Calculated properties

According to DFT-PBEsol, B₃CHf₃ [Cmcm] has a volume of 11.4 Å³/atom.